DFT results

We ran DFT (r2SCAN) on Al occupying Ru sites at the coincidence-lattice interface of RuAl(110) against Ti-terminated TiN(111) (1.64 nm² per antisite atom, 13:21 surface unit cells, rotation angle 11.3°, misfit strains of 1.7% and -1.2% taken up by TiN) (remark: not checked against measurements; an idealized interface, with no sites tried inside the TiN; the conductor would break within itself first) and found that its free-surface segregation energy in RuAl, antisite on the RuAl fracture surface, referenced to a bulk substitutional site (negative if bound) is -0.99 eV.